Calculated properties

TaNb2C3 (tantalum niobium carbide) (I4/mmm) | PET-MAD-S 1.6 (machine-learned potential) (remark: without LO-TO splitting) | top zone-centre optical mode 559 1/cm
Al4P2AsSb (Pmm2) | DFT-LDA (remark: doubtful: it includes the strain energy of another functional's geometry) | enthalpy of formation -0.42 eV/atom
ZrS2 (zirconium sulfide) (Pca21) | PET-OMAD-S (machine-learned potential) | Debye temperature ΘD from the average sound velocity 372.7 K
InGa2Al2Sb5 (indium gallium aluminum antimonide) (Cm) | DFT-LDA | directionally averaged hole effective mass (harmonic mean) 0.081 m_0